Simulation summary

α-cristobalite SiO2 (101) with a trimethylsiloxy grafting density of 2.4 nm⁻² and a surface OH density of 2.4 nm⁻², O atom (in a molecule with no bond to the surface; bonded to H and O; donating an H bond to O; one of 2 alike) of intact adsorbed H2O2, coverage 0.61 per nm² / r2SCAN ΔSCF on r2SCAN+rVV10 geometries (remark: its lab check passed, but had no case like this; one of several forms of this termination; at best metastable, as a reacted form is lower) / initial-state contribution to the O 1s core-level shift relative to the substrate peak: 0.92 eV
WO3 (P21/c, No. 14), Ni_i center / HSE06 (remark: a lower state may be missing; a further charge may be stable; this method missed its lab check) / highest stable charge q: 3 e / lower limit of the stable charge states: 0.00 e
a Si vacancy near the interface of SiO2 on relaxed Si0.75Ge0.25(001), 1.2 Å into the Si0.75Ge0.25 from interface 1, at a site bonded to 1 Ge + 1 O + 2 Si, Fermi level at the VBM of Si0.75Ge0.25, against Si / HSE06 (remark: one site in one model; includes a wider rearrangement of the stack; its rebonding leaves an atom further out short of a bond; not checked against measurements) / ΔEf, charge state 0: 2.66 eV
clean Ru(0001), band of the antisymmetric deformation of CH3 bonded to N (mixed with the umbrella of CH3 bonded to N; the lower in wavenumber of 2 such; 4 modes per cell) at the reacting site after the step Ta(NMe2)5 → Ta(NMe2)4* + NMe2*, 1.0 nm² cell / r2SCAN+rVV10 (remark: the product may have lower forms) / participation of the named motion in the band: 68 %
reaction Al(N(CH3)3)* → Al* + N(CH3)3* on Al/Cu-terminated η2-CuAl(001) (axes b < c < a) / r2SCAN+rVV10//rev-vdW-DF2 (remark: this method puts whole depositions too far uphill) / surface reaction energy ΔE, each adsorbate in its own cell: -0.11 eV
LiTaO3 (R3c), LiNbO3-type structure, in biaxial tension in (0001), equal strains in the plane, free along its normal / RPBE / in-plane Cauchy stress (σ1 + σ2)/2 under 0.8% biaxial strain: 1.61 GPa / in-plane Cauchy stress (σ1 + σ2)/2 under 2% biaxial strain: 3.77 GPa / in-plane Cauchy stress (σ1 + σ2)/2 under 4% biaxial strain: 6.55 GPa / in-plane Cauchy stress (σ1 + σ2)/2 under 6% biaxial strain: 7.99 GPa
bixbyite In2O3 (Ia-3), Mo on In's site next to Zn on In's site, in its lowest form at each charge / r²SCAN (remark: not checked against measurements) / (+/2+) double donor level above the valence band: 1.46 eV / pressure coefficient of the energy separation from the VBM up to the (+2/+1) level: -12 meV/GPa / pressure dependence of the (+2/+1) level depth below EC, d(EC − ET)/dP: 45 meV/GPa
manganese interstitial in amorphous Al2O3, charge 0, mean over cells / HSE06 on r2SCAN geometries (remark: not checked against measurements; a learned potential made the glass; charge or spin leaves the guest in some cells; an electronic state is unsure; a lower path may be missing) / energy barrier to migrate 10 Å from the most stable site: 2.63 eV